At the LDA level, the point defect Hf_Nb in tetragonal Sc2NbSi2 [P4/mbm, tetragonal] (site fraction 1/6) shows a density of states within about 0.4 eV of the Fermi level of 0.859 states/eV per atom. According to PBEsol, a neutral Al-on-Nb antisite (site 1 of 2) in Nb4AlC2P [P-6m2] (32-atom cell) has a density of states within about 0.4 eV of the Fermi level of 0.381 states/eV per atom. At the r2SCAN level, the point defect Cd_Ru (site 2 of 2) in orthorhombic Ru2Si [Pnma, orthorhombic] (site fraction 1/16) shows a density of states within about 0.4 eV of the Fermi level of 0.712 states/eV per atom. At the PBEsol level, the point defect Mn_Fe (12-fold site) in tetragonal Fe6Ga2N [P4/mmm, tetragonal] (site fraction 1/24) shows a density of states within about 0.4 eV of the Fermi level of 0.900 states/eV per atom, a spin polarisation near the Fermi level of -27.04 %, a net spin moment of the cell of 36.5 μB and a largest spin moment on one atom of 2.407 μB.